DFT results

When Sn(Hf)–S(O) in monoclinic hafnia (charge 0, on the O site with 3 Hf at 2.04 to 2.14 Å, atom: Sn with 5 O at 2.01 to 2.20 Å and 1 S at 2.31 Å, part of the defect) is calculated with HSE06 ΔSCF on r²SCAN geometries (remark: such values missed their lab check, which had only other elements), the core-level Sn 3d binding-energy shift (relative to Sn on Hf's site at charge 0) is -0.25 eV.